crystal  space group  case  method  remark  result
InGaZnO4 in the amorphous state  -  In atom (with a share of the trapped electrons; neighbours O at 2.11, 2.16 and 2.34 Å; nearest metal Ga at 2.62 Å; 1.58 Å from the defect) at an O vacancy (charge 0; the missing O was bonded to 1 In, 1 Ga and 1 Zn; nearest metals In at 1.6 Å, Ga at 1.6 Å, Zn at 2.7 Å, Zn at 3.1 Å and Ga at 3.4 Å)  DFT (r2SCAN)  not checked against measurements; a learned potential made the glass; with the core hole its sign may differ  initial-state ΔBE(In 1s) vs. the In mean in the defect-free film 0.28 eV; In 1s binding energy shift without final-state effects, relative to the same atom in the absence of the defect 0.17 eV
zincite (zinc monoxide)  -  tin-on-zinc substitution (Sn_Zn), charge +1, spin 1/2, about C3v symmetry, nucleus: Zn with 4 O at 1.95 to 2.04 Å, 3.31 Å from the atom with the most spin, mean of 3 alike  r²SCAN on HSE06 geometries  probably depends on the cell's size; the isotropic part lacks core polarization  ⁶⁷Zn Fermi contact parameter a 16.1 MHz; axial component (A∥ − A_iso)/2 of the ⁶⁷Zn hyperfine tensor 0.22 MHz
amorphous Al2O3 with 7.2 OH per nm²  -  C atom (bonded to 3 H and Si; C-Si 1.88 Å) of intact adsorbed SiMe2(NMe2)2, coverage 0.90 per nm²  PBEsol ΔSCF on r²SCAN+rVV10 geometries  not checked against measurements; one small patch, and a learned potential made the glass; the surface is metastable, as it has a lower form  C 1s XPS chemical shift vs. C bonded to 3 H and one Si in gas-phase BDMADMS 0.58 eV
unsupported (111) nanosheet comprising 5 cationic layers of orthorhombic Pca21-Hf0.5Zr0.5O2  -  polar axis: c, ordering: alternate Hf/Zr planes, surface substitution: O → 2 Cl, count on each face: 1 per 45 Å² cell  r²SCAN+rVV10  not checked against measurements; it may have no barrier to the lower form; only metastable  vacuum level difference between the polar faces (positive minus negative) -2.21 eV; ionisation potential shift relative to the clean slab (measured from the bulk valence band maximum, averaged over the two faces) 0.59 eV
gas-phase dissociation CoCl2(PMe3) → CoCl(PMe3) + Cl  -  -  PBE0-D3(BJ)//ωB97X-D3(BJ)  not checked against measurements  0 K bond dissociation energy 3.65 eV
bare Mo(110)  -  reaction [C6H17N2Si]* + MoO2(acac)2 → acac* + [C6H17N2Si]MoO2(acac)* (MoO2(acac)2 = bis(acetylacetonato)dioxomolybdenum) at a full inhibitor layer of bis(dimethylamino)dimethylsilane (bound by SiMe2(NMe2)2 → SiC6H17N2* + ½ H2; 2.0 per nm²), 1.54 nm² cell, gas at 10 Pa  transition-state theory on optB88-vdW//r²SCAN+rVV10  not checked against measurements; from a constrained structure, not a true saddle; the adsorbed precursor is ionized, so this holds only at about one per cell; the final products' energy is unknown; with estimated vibrations  base-10 logarithm of the per-site net rate in s⁻¹ at 150 °C, assuming no competing reactions -35.9; base-10 logarithm of the per-site net rate in s⁻¹ at 250 °C, assuming no competing reactions -29.5; base-10 logarithm of the per-site net rate in s⁻¹ at 350 °C, assuming no competing reactions -25.6
gaseous TiMeCl  -  name: chloro(methyl)titanium  ωB97M-V//ωB97X-D3(BJ)  a ground state's spin is unsure  change in anion energy upon geometry optimization from the neutral structure -0.10 eV
an O vacancy with added F near the interface of Al2O3 on Si(001)  -  0.2 Å into the amorphous Al2O3 from interface 1, the upper (001) face of Si against Al2O3  hybrid DFT (HSE06)  one site in one model; not checked against measurements  binding energy (positive if bound) relative to interstitial F 7.1 Å into the amorphous Al2O3 (Fermi level at the VBM of Si) 0.80 eV; binding energy (positive if bound) relative to interstitial F 7.1 Å into the amorphous Al2O3 (Fermi level at mid-gap of Si) -0.33 eV; binding energy (positive if bound) relative to interstitial F 7.1 Å into the amorphous Al2O3 (Fermi level at the CBM of Si) -0.66 eV
adsorbate-free Si(100) with buckled Si-Si dimers in a p(2×2) arrangement  -  surface Si atom (bonded to 3 Si, and to Cl of the adsorbate; 0.6 Å below the adsorbate-free surface's top heavy atom; one of 2 alike) beside intact adsorbed HfCl4, coverage = 0.85/nm2  PBEsol ΔSCF on r²SCAN+rVV10 geometries  its lab check passed, but had no case like this; at best metastable, as a reacted form is lower  Si 2p3/2 core-level binding energy (CLBE, from the surface's pre-adsorption vacuum level, aligned to one measured peak) 105.04 eV; ΔBE(Si 2p3/2) vs. the substrate peak 0.70 eV
loss of H⁻ from MoH2F4 on gas-phase electron attachment to leave neutral MoHF4  -  -  PBE0-D3(BJ)//ωB97X-D3(BJ)  not checked against measurements  E_th (thermochemical, 0 K) 0.90 eV
amorphous In-Ga-Zn oxide (In:Ga:Zn = 1:3:2)  -  O vacancy (charge +1; the missing O was bonded to 2 Ga and 1 Zn; nearest metals Zn at 2.0 Å, Ga at 2.3 Å, Ga at 2.4 Å, Ga at 3.0 Å and In at 3.4 Å)  LAK on r²SCAN geometries  not checked against measurements; a learned potential made the glass; this form is never the stable one in HSE06  square root of the second central moment of the full EPR spectrum due to In, Ga and H hyperfine interactions 252.2 mT; root-mean-square width of the entire electron spin resonance spectrum arising from indium, gallium and hydrogen hyperfine interactions (neglecting the nucleus that broadens it most) 32.1 mT; spin PR (fraction of the ~170-atom supercell) 0.050
gaseous Zr(SiH3)(OMe)3⁻  -  doublet, anion of: trimethoxo(silyl)zirconium  ωB97X-D3(BJ)  -  Zr–Si distance 2.780 angstrom; center-to-ligand Zr-O separation 2.000 angstrom; smallest O–Zr–O valence angle 105 °; largest O–Zr–O bond angle 139 °; narrowest O–Zr–Si angle 88 °; widest angle at zirconium between Zr–O and Zr–Si bonds 138 °
CuAu-type In0.5Ga0.5As  -  interstitial chromium (Cr_i) diffusion, an ordered alloy, path: the lowest for long-range travel within one plane, charge +1  DFT (r2SCAN)  a rival form or path lies close; not checked against measurements  migration volume (positive if pressure raises the barrier) 5.1 Å^3; slope of migration energy vs. tensile biaxial strain in the (001) plane -25 meV/%; (∂E_m/∂ε)_min over orientations, uniaxial stress along [100] in the tetragonal setting, tension positive -19 meV/%; largest (most positive) strain coefficient of the migration barrier over all orientations, uniaxial tension along tetragonal [100] -6 meV/%
clean (0001) facet of Ru  -  tricarbonyl(trimethylenemethane)ruthenium adsorbed on a full inhibitor layer of isopropanol (bound by iPrOH → C3H7O* + ½ H2; 3.8 per nm²), less one molecule per cell,, 1.57 nm² periodic slab model  r²SCAN+rVV10  not checked against measurements; the inhibitors move aside, over an unknown barrier  adsorption energy for molecular (undissociated) adsorption, negative if favorable -3.17 eV
TlLu3C  #221  r2SCAN-relaxed structure  LAK + Boltzmann transport with a constant mean free path  the same calculation in r2SCAN missed its lab check; its Fermi surface is small, so slight doping could change this greatly  apparent Hall density at T = 295 K based on the magnitude of the average R_H 0.0414 ×10²² cm⁻³; 295 K Hall mobility per nm of MFP 8.47 cm² V⁻¹ s⁻¹
beta-gallium sesquioxide  #12  tellurium-on-oxygen substitution (Te_O), 3-fold Ga-coordinated O site, mean distance 1.91 Å, total magnetic moment 0 μB for q = +6 and 1 μB for q = +5, metastable configuration for q = +6  hybrid DFT (HSE06)  it has rearranged away from the named sites; the same atoms are lower as another defect; one charge is never the lowest (negative U); an unsure charge correction  mass-weighted lattice relaxation ΔQ between the +6 and +5 charge states 3.75 amu^½ Å; ΔR_max between charge states +6 and +5 0.45 angstrom
amorphous InGaO_x (In/Ga = 3/1)  -  O atom (bonded to 2 In and 1 Ga at 1.85 to 2.26 Å), pristine, quenched model 3  DFT (r2SCAN)  such values missed their lab check; a learned potential made the glass  ¹⁷O C_Q -3.00 MHz; asymmetry parameter of the nuclear quadrupole interaction 0.73
gaseous Hf(MeCp)⁺  -  singlet, cation of: (methylcyclopentadienyl)hafnium  PBE0-D3(BJ)//ωB97X-D3(BJ)  a ground state's spin is unsure  relative electronic energy of the triplet (singlet = 0) -0.03 eV
interstitial O in amorphous In-Zn oxide (In:Zn = 1:3)  -  at a site where it rests at charge 0 as a peroxide ion, with O bonded to Zn at 2.06 Å, Zn at 2.06 Å, In at 2.40 Å, and O bonded to Zn at 1.96 Å, Zn at 2.16 Å, Zn at 2.24 Å  hybrid DFT (HSE06)  a learned potential made the glass; not checked against measurements, and a related check on crystals missed; one site in one model; includes a lasting rearrangement of the glass  (0/-2) thermodynamic transition level above the valence band edge 1.47 eV
NH3 adsorbed on Ir(111) precovered with 1.2 (EtCp) per nm²  -  1.61 nm² cell  rev-vdW-DF2  -  nearest-neighbour N_ads–Ir_surf distance 2.15 angstrom; longest N-H bond length in the adsorbate 1.03 angstrom
α-cristobalite SiO2(101) with 4.9 NH2 per nm²  -  reaction N-H* + MoCl5 → N-MoCl4* + HCl, 1.63 nm² cell, gas at 10 Pa  transition-state theory on rev-vdW-DF2//r²SCAN+rVV10  this method missed its lab check on sticking probabilities; the adsorbed by-product has given its proton to another atom; the slab has a lower form; the surface is metastable, as it has a lower form  base-10 logarithm of the per-site net rate in s⁻¹ at 150 °C, assuming no competing reactions 4.2; base-10 logarithm of the per-site net rate in s⁻¹ at 250 °C, assuming no competing reactions 4.1; base-10 logarithm of the per-site net rate in s⁻¹ at 350 °C, assuming no competing reactions 4.1; base-10 logarithm of the per-site net rate in s⁻¹ at 450 °C, assuming no competing reactions 3.8
4H-carborundum  -  beryllium-on-carbon substitution (Be_C), 4H, C(k) site, q = -2  DFT (r2SCAN)  -  interatomic separation r(Be-Si) for the 4 Si atoms closest to Be 1.94 angstrom; longitudinal force constant Φ_L(Be–Si) for the 4 Si atoms nearest to Be 14.3 eV/Å²
clean (110) facet of W  -  reaction Al(iBu)3 → Al(iBu)2* + iBu* (Al(iBu)3 = triisobutylaluminium), 1.48 nm² periodic slab model  r²SCAN+rVV10  not checked against measurements  reaction energy from the separated reactants to the adsorbed products -3.81 eV
cubic boron monoarsenide  #216  germanium-on-arsenic substitution (Ge_As)  r²SCAN with HSE06 band edges + a hydrogenic model with r²SCAN's band mass  this method missed its lab check  (0/-1) thermodynamic transition level above the valence band edge 0.07 eV; (0/-1) thermodynamic transition level below the conduction band edge 1.76 eV
β-phase Si3N4(0001) covered by 6.0 OH and 6.0 NH per nm²  -  tricarbonyl(1,3-cyclohexadiene)ruthenium adsorbed, 1.50 nm² periodic slab model  r²SCAN+rVV10  the slab has a lower form  d_min(H_molecule–O_surface) 2.50 angstrom; Bader net charge of the adsorbate 0.00 e
BH2(ad) on a Rh(111) slab preloaded with 1.3 acac ligands per nm²  -  1.57 nm² cell, acac: acetylacetonate  optB88-vdW//rev-vdW-DF2  the same calculation in rev-vdW-DF2 missed its lab check on clean surfaces; a bond is so stretched that an adsorbate may be little more than its pieces  E_f (vs. BH3(g), H2(g)) -2.13 eV
gas-phase dissociative ionization e⁻ + SnCl2(NCMe) → SnCl2 + MeCN⁺ + 2 e⁻  -  NCMe: acetonitrile  CCSD(T)//ωB97X-D3(BJ)  not checked against measurements  E_th (thermochemical, 0 K) 12.72 eV
clean (111) facet of Pt  -  reaction Hf(NMe2)4 → C8H23HfN4* + H* (by C-H scission; Hf(NMe2)4 = tetrakis(dimethylamido)hafnium) at a full inhibitor layer of butanethiol (bound by BuSH → C4H9S* + ½ H2; 5.4 per nm²), 1.67 nm² periodic slab model  r²SCAN+rVV10  a surface atom is drawn up, over an unknown barrier; an unconfirmed saddle  atoms-in-molecules (AIM) charge of the reacting Pt atom at the transition state 0.10 e; atoms-in-molecules (AIM) charge of the reacting C atom at the transition state 0.49 e; atoms-in-molecules (AIM) charge of the reacting H atom at the transition state -0.08 e
gas-phase dissociative ionization e⁻ + IrCp(CO)(NCMe) → Ir(CO)(NCMe)⁺ + Cp + 2 e⁻  -  NCMe: acetonitrile  PBE0-D3(BJ)//ωB97X-D3(BJ)  not checked against measurements  E_th (thermochemical, 0 K) 10.34 eV
O vacancy holding one H in amorphous In-Ga oxide (In:Ga = 1:2)  -  24 sites able to capture electrons sampled, E_F − E_CBM = 0  DD-PBE0  a learned potential made the glass; not checked against measurements  fraction of sites with thermodynamically stable charge state +1 67 %; fraction of sites with thermodynamically stable charge state -1 33 %
6H-CaAlSi  P63/mmc  r2SCAN structure  DFT (r2SCAN)  -  resistivity–mean free path product for transport along a, constant-λ approximation 17.9 ×10⁻¹⁶ Ω m²; resistivity–mean free path product for transport along c, constant-λ approximation 54.6 ×10⁻¹⁶ Ω m²; product of bulk resistivity and electron mean free path ρ_0λ (constant λ, conductivity averaged over directions) 23.0 ×10⁻¹⁶ Ω m²
C-type yttrium sesquioxide  -  hydrogen–hydrogen complex (H_i–H_i), lowest-energy structure taken separately for each charge  hybrid DFT (HSE06)  the pair may not be bound; not checked against measurements  (+2/0) thermodynamic transition level above the valence band edge 3.16 eV; linear pressure coefficient of ε(+2/0) − E_VBM -2 meV/GPa; d[E_C − ε(+2/0)]/dP 31 meV/GPa